First-principles data

DFT (r2SCAN) predicts that the (101̄1) surface of MoP in P6̄m2, #187 (WC-type structure, relaxed 1×1 slab of 16.8 Å, cut between atomic planes spaced 1.75 Å, one face ending in Mo and the other in P, P-terminated face, P atom 2.16 Å deeper than the outermost atom) (remark: r2SCAN probably overstates the clean faces' magnetism) has an outward displacement from the ideal bulk position of 0.01 Å, an in-plane displacement from the bulk position of 0.00 Å, a q_Bader of -0.80 e, a shortest phosphorus-molybdenum distance of 2.39 Å and a magnetic moment on the atom of 0.02 μB.

HISS gives an N vacancy near the interface of pseudomorphic Al0.25Ga0.75N on GaN(0001) (1.6 Å into the GaN from interface 1, the Ga face, (0001), of GaN against Al0.25Ga0.75N, total charge +2, reaction: H in the N vacancy → the vacancy + H on a nearby anion) (remark: one path at one site in one model; an end point may not be fully relaxed; not checked against measurements) a forward barrier height of 2.61 eV, an activation energy of the reverse reaction of 1.08 eV and an energy of reaction (final minus initial state) of 1.54 eV.

harmonic transition-state theory on rev-vdW-DF2 gives the reaction Ti(N(CH3)2)2(NH)Cl2* + H* → Ti(N(CH3)2)2(NH)Cl* + HCl* on N/Ti-terminated TiN(100) (remark: this method missed its lab check on barriers; the path's real top is probably higher; only an estimate, as no saddle converged; a reactant or product has no intact minimum) a log₁₀(k_1/s⁻¹), forward step, per site with θ = 1 for each adsorbed reactant, T = 200 °C of -8.5, a log₁₀(k_1/s⁻¹), forward step, per site with θ = 1 for each adsorbed reactant, T = 300 °C of -4.6 and a log₁₀(k_1/s⁻¹), forward step, per site with θ = 1 for each adsorbed reactant, T = 400 °C of -1.8.

RPBE on rescaled r²SCAN geometries gives a free-standing 0.64 nm diameter [001] nanowire of Cu₃Al in Pmmn, #59 (transport along the wire at 300 K, repeat unit Al₃Cu₉ (12 atoms), axes chosen so that a is shorter than b) (remark: not checked against measurements; partly reconstructed from the ideal cut) a Sharvin conductance at a Fermi-level offset of -0.2 eV of 3.06 G₀, a Sharvin conductance at a Fermi-level offset of -0.1 eV of 3.64 G₀, a Sharvin conductance at a Fermi-level offset of +0.1 eV of 2.99 G₀ and a Sharvin conductance at a Fermi-level offset of +0.2 eV of 3.84 G₀.

hybrid DFT (HSE06) gives the scandium-aluminum pair (Sc_{Hf}–Al_{Zr}) in HfZrO₄ in Pc, #7 (polar orthorhombic phase, Hf and Zr in alternate (001) planes, charge -1, spin 1/2, about C1 symmetry, nucleus: O with 1 Al at 1.94 Å, 1 Sc at 2.41 Å and 1 Zr at 2.41 Å, with the most spin) (remark: this charge is never the stable one) an isotropic ¹⁷O HFCC of -50.9 MHz, an electron–nuclear dipolar coupling constant T for ¹⁷O (A∥ = A_iso + 2T) of -128 MHz, an eQV_zz/h at the ¹⁷O nucleus of -14.1 MHz, an asymmetry parameter η of 0.29, a net spin within the atom's Voronoi cell of 0.858 electrons and a s-orbital spin population in the atom's PAW sphere of 0.013 electrons.

HSE06 on r²SCAN+rVV10 geometries predicts that HfO₂:(Sr,Nb) in the polar Pca2₁ phase, on 3.12% and 6.25% of cation sites respectively (zero stress, single Hf₂₉Nb₂SrO₆₄ SQS, homogeneous polarization switching via Pbcm, O ions crossing the cation planes) (remark: not checked against measurements) has a polarization reversal barrier of 181.0 meV per formula unit.

BEEF-vdW on rev-vdW-DF2 geometries predicts that an ordered monolayer of the thiol C7H8S (R-SH → RS* + ½ H2, R = benzyl) on bare Ir(111) surface (grafting density 5.24 molecules/nm², 2 per simulation cell) (remark: not checked against measurements) has a work function of the surface without the monolayer of 5.71 eV.

hybrid DFT (HSE06) gives V_N + F near the Al₂O₃/Al₀.₂₅Ga₀.₇₅N(0001) interface (interface 1 (Al₂O₃ on Ga-polar Al₀.₂₅Ga₀.₇₅N(0001)), 4.0 Å into the Al₀.₂₅Ga₀.₇₅N) (remark: one site in one model; a metastable level; this method missed its lab check) an ε(+2/+1) − E_VBM, Al₀.₂₅Ga₀.₇₅N of 2.78 eV and an ε(+1/0) − E_VBM, Al₀.₂₅Ga₀.₇₅N of 2.22 eV.